1. BaYCo4O7 [Cmc21]: r2SCAN+U (remark: has imaginary modes) lowest phonon frequency ω_min (imaginary shown as negative) -52 cm⁻¹, maximum phonon frequency 658 cm⁻¹
2. Tl3Co(NO2)6 [Fm-3]: DFT-HSE06 ion-clamped dielectric constant 3.59, refractive index 1.89, birefringence 0.000, below-bandgap Fresnel reflectance 0.095, high-frequency polarizability α∞ 34.0 Å³ per formula unit
3. ordered W0.75Mo0.25Se2 [P-6m2]: r2SCAN+rVV10 and r2SCAN position of the strongest Raman peak 254 cm⁻¹, percent area of the most intense Raman band 60, Raman efficiency of the strongest peak 2500 ×10⁻⁹ per cm per sr, Raman scattering efficiency dS/dΩ summed over all modes 4200 ×10⁻⁹ per cm per sr, average electronic dielectric constant 12.00
4. CrB-type VB [Cmcm]: HSE06 with spin–orbit coupling intrinsic electrical conductivity divided by the relaxation time at room temperature 360 ×10¹⁸ per Ω m s, intrinsic electrical conductivity divided by the relaxation time at 600 K 350 ×10¹⁸ per Ω m s, intrinsic electrical conductivity divided by the relaxation time at 900 K 350 ×10¹⁸ per Ω m s
5. Na3Mg2UTe6 [C2/m]: r2SCAN+rVV10 (remark: may be too low, without LO-TO splitting) maximum phonon frequency 215 cm⁻¹
6. Cr2MoSiO6 [P1], at 300 K: r2SCAN+U lattice thermal conductivity along the a axis 11 W m⁻¹ K⁻¹, lattice contribution to the b-axis thermal conductivity 11 W m⁻¹ K⁻¹, lattice thermal conductivity along the c axis 12 W m⁻¹ K⁻¹
7. Mn2O3F [Amm2]: r2SCAN+U average on-site IFC (Mn) 385 N/m, average on-site IFC (O) 234 N/m, average on-site IFC (F) 124 N/m
8. Ag2NiF4 [Pbam], at 300 K: r2SCAN+U median free path of the heat carriers 2.5 nm, median vg of heat-carrying phonons 1.6 km s⁻¹, median relaxation time of heat-carrying phonons 1.7 ps